DFT results

| crystal | symmetry | system | theory | remark | result |
|---|---|---|---|---|---|
| rhombohedral Mg2TiGeSe6 | R3 | - | rMS-RPBEl | - | ΔE_f -0.75 eV per atom |
| monoclinic intermetallic Zr8AgAuIn2 | C2/m | +3% biaxial strain parallel to (001), zero out-of-plane strain | GGA-PBEsol | without LO-TO splitting | highest phonon wavenumber at q = 0 (without LO–TO splitting) 198 cm⁻¹ |
| orthorhombic intermetallic HfCuGaAl | Pmmm | - | PET-MAD-S 1.6 (machine-learned potential) | - | volume per atom 15.5 A^3/atom |
| Ba2MgCrO6 | Fm-3m | - | M06-SX | - | calculated energy band gap 1.89 eV |
| trigonal indium gallium aluminum arsenide (InGaAlAs3) | P3m1 | - | DFT-LDA | - | calculated minimum vertical band gap 0.190 eV |
| trigonal magnesium cadmium zinc sulfide (MgCd2Zn3S6) | P3m1 | - | GGA-PBEsol | without LO-TO splitting | highest phonon wavenumber at q = 0 (without LO–TO splitting) 386 cm⁻¹ |
| orthorhombic intermetallic TiMoCu2 | Imm2 | with the lattice vectors of TiMoAl2 | GGA-PBEsol | - | calculated energy band gap 0.00 eV |
| trigonal hafnium tantalum platinum selenide (HfTaPtSe6) | P3m1 | - | r²SCAN | doubtful: it includes the strain energy of another functional's geometry | ΔE_f -0.95 eV per atom |